First-principles data

Crystal	Symmetry	Case	Functional	Remark	Result
gas-phase abstraction Ru(PhEt)(chd) + F → Ru(cyclo[C(CHCH3)CHCHCHCHCH])(chd) + HF	-	PhEt: ethylbenzene, chd: 1,3-cyclohexadiene	ωB97X-D3(BJ)	-	first product's Hirshfeld charge on ruthenium 0.33 e; newly formed F–H bond distance in product 2 0.93 Å; F–H Mayer bond order in the second product (new bond) 0.97; net charge on F in the second product from Hirshfeld population analysis -0.22 e
amorphous indium zinc oxide with an atomic In:Zn ratio of 5:1	-	O atom (neighbours In at 2.05 Å (which has 5 O), In at 2.16 Å (5 O), Zn at 2.16 Å (5 O), Zn at 2.30 Å (4 O); 2.85 Å from the defect) at an O vacancy holding one H (charge +1; as H on metal; the missing O was bonded to 2 In and 1 Zn; nearest metals Zn at 1.9 Å, In at 2.2 Å, In at 2.5 Å, Zn at 3.2 Å and In at 3.2 Å)	LAK ΔSCF on r2SCAN geometries	not checked against measurements; a learned potential made the glass; without the cell's charged background, about 0.2 eV higher per unit of positive charge	O 1s XPS binding energy shift vs. the mean over O atoms in the defect-free film -0.10 eV
Hf1 O4 Zr1	Pc, no. 7	Ta–vacancy defect pair (TaHf–VO), polar orthorhombic phase, Hf and Zr in alternate (001) planes, charge -2, spin 1/2, on the O site with 1 Hf and 2 Zr at a mean 2.11 Å, about C1 symmetry, nucleus: Zr with 6 O at 2.16 to 2.46 Å and 1 Ta at 2.83 Å, 2.83 Å from the atom with the most spin	PBEsol on HSE06 geometries	-	net unpaired spin inside the atomic Voronoi polyhedron 0.126 electrons
bare W(110)	-	C atom (bonded to H, 2 C and Ru, and to W of the surface) of intact adsorbed (benzene)(1,3-cyclohexadiene)ruthenium, coverage 0.88 per nm²	r2SCAN on r2SCAN+rVV10 geometries	partly dissociated, with a bond stretched by over 18%	ground-state Bader charge of C -0.32 e; Bader charge of C with the core hole (hole charge included) -1.18 e; core-hole-induced increase in the adsorbate's Bader electron count (overestimates CT) 0.89
C1 Mo1	P-6m2, no. 187	vacancy-mediated Fe diffusion, substitutional on the C site, paired with V_C	RPBE on r2SCAN geometries	not checked against measurements; a lower path may be missing; activation energies built on it missed their lab check	migration energy in the (001) plane 2.42 eV; upper-bound activation energy for migration in three dimensions 4.12 eV; peak energy of the highest impurity–vacancy exchange step, measured from the most strongly bound impurity–vacancy pair 2.36 eV
amorphous In-Zn oxide (In:Zn = 2:1)	-	O atom (neighbours In at 2.07 Å (which has 6 O), In at 2.14 Å (5 O), In at 2.23 Å (6 O), In at 2.33 Å (6 O)), defect-free, quenched sample 6, 1 eV broadening, energy scale calibrated to ZnO's measured peak	LAK with a full core hole on r2SCAN geometries	not checked against measurements; a learned potential made the glass	absolute height of the 1st of 3 peaks in the oxygen K-edge absorption spectrum 1.04 Mb; O K-edge XAS peak cross-section (peak 2 of 3) 0.81 Mb; photoabsorption cross-section σ at the 3rd of 3 O K-edge peaks 0.35 Mb
Ge	-	B interstitial defect (B<sub>i</sub>), -1 charge state, excluding phonon scattering by free carriers	HSE06 (partly with r2SCAN force constants) + T-matrix and Boltzmann transport	the same calculation in r2SCAN missed its lab check on dopants that give free carriers; rough, as its electronic state depends on the k-points	defect concentration for a 10% reduction in lattice thermal conductivity at 300 K 5.3e+18 cm⁻³; defect concentration for a 50% reduction in lattice thermal conductivity at 300 K 8.6e+19 cm⁻³
N1 Ti2	P4<sub>2</sub>/mnm, no. 136	Na substitutional on Ti (NaTi)	RPBE on r2SCAN geometries	not checked against measurements	Na impurity formation energy, referenced to bulk Na and bulk Ti 3.66 eV
V_N defect in the interface region of HfO<sub>2</sub> on GaN(0001)	-	4.1 Å into GaN from interface 1, Ga-polarity (0001) face of GaN touching HfO<sub>2</sub>, 4 bonds to Ga	TASK	one site in one model; a metastable level in HSE06; the same calculation in HSE06 missed its lab check	+3/+2 CTL relative to the GaN VBM 0.16 eV; +1/0 CTL relative to the GaN VBM 2.59 eV; 0/-1 CTL relative to the GaN VBM 2.57 eV
single interstitial Ta atom in a-TiN	-	inserted into the largest voids, then relaxed, average over sites	PBEsol on r2SCAN geometries	the same calculation in r2SCAN missed its lab check; a learned potential made the glass; a lower path may be missing; an estimate, as the glass settled further at some sites; single hops understate the barrier to diffusion	saddle-point solution energy of the lowest-barrier hop vs. bulk Ta 1.62 eV
Sr-Sn co-doped wurtzite AlN with 8.33% Sr and 8.33% Sn on the cation sites	-	zero external stress, single Al<sub>40</sub>Sr<sub>4</sub>Sn<sub>4</sub>N<sub>48</sub> SQS cell, concerted ferroelectric switching via layered hexagonal geometry	PBEsol	not checked against measurements	polarization reversal barrier 263.4 meV per formula unit; total energy change on polarization reversal with the dopant configuration frozen 10.9 meV per formula unit; spontaneous polarization P<sub>s</sub> (half the switched charge along c) 125.9 μC/cm2
Al(C<sub>2</sub>H<sub>5</sub>)<sub>3</sub> on the Al-terminated CuAl<sub>2</sub>(001) slab (θ phase, initial Cl adatom density 8.2 per nm²)	-	slab cell with a surface area of 1.46 nm²	RPBE//rev-vdW-DF2	a rough estimate, and no saddle	ΔE<sub>pen</sub> of the molecule through the layer, relative to the free gas-phase molecule 1.20 eV
O-vacancy center plus extra H in the near-interface region of the Si<sub>4</sub>O<sub>5</sub>N<sub>2</sub>/Si(001) structure	-	a-Si<sub>4</sub>O<sub>5</sub>N<sub>2</sub> side of interface 1, d = 1.5 Å	HSE06	one site in one model; the passivant doesn't stay bonded at the defect; this method missed its lab check	thermodynamic transition level ε(+1/-1) relative to the Si valence band maximum 0.72 eV
the reaction cyclo[CH(SiI)CHCHCHCH]* → (Cp)* + SiI* on Si/Ti-terminated C54-TiSi2(131) (axes a < b < c)	-	-	RPBE//rev-vdW-DF2	not checked against measurements	reaction energy relative to isolated adsorbed species, without coadsorbate interactions -1.61 eV
gas-phase abstraction pathway from Al(C<sub>2</sub>H<sub>5</sub>)<sub>3</sub> + CF<sub>3</sub> to Al(CH<sub>3</sub>CH)(C<sub>2</sub>H<sub>5</sub>)<sub>2</sub> + CHF<sub>3</sub>	-	-	PW6B95-D3(BJ)//ωB97X-D3(BJ)	-	molar reaction enthalpy Δ<sub>r</sub>H at T = 298 K -54.2 kJ mol⁻¹
H abstraction from CH<sub>3</sub>CH<sub>2</sub>OH* forming CH<sub>3</sub>CHOH* and H* on Mo(110) functionalized with 2.3 acac per nm²	-	1.75 nm² cell, acac: acetylacetonate	harmonic transition-state theory on RPBE//rev-vdW-DF2	the layer has a lower arrangement that the search missed; any barrier to entering the layer is left out	log10(s<sub>r</sub>) at 300 °C, with s<sub>r</sub> the reactive sticking coefficient without blocking by the layer -16.9